P–Ga pair (neutral atoms, isolated), lowest electronic state obtained, classical binary collision, repulsive part of the potential only, phosphorus on gallium at rest, incident energy in the lab frame by scalar-relativistic r²SCAN (remark: not checked against measurements) => nuclear stopping power per unit atomic number density at 144 eV 190 eV Å², nuclear stopping power per unit atomic number density at 433 eV 337 eV Å², nuclear stopping power per unit atomic number density at 1444 eV 585 eV Å², nuclear stopping power per unit atomic number density at 4333 eV 821 eV Å²
Ca–Tc pair (neutral atoms, isolated), lowest electronic state obtained, classical binary collision, repulsive part of the potential only, calcium on technetium at rest, incident energy in the lab frame by scalar-relativistic r²SCAN (remark: not checked against measurements) => nuclear stopping power per unit atomic number density at 141 eV 223 eV Å², nuclear stopping power per unit atomic number density at 423 eV 419 eV Å², nuclear stopping power per unit atomic number density at 1409 eV 761 eV Å², nuclear stopping power per unit atomic number density at 4228 eV 1130 eV Å²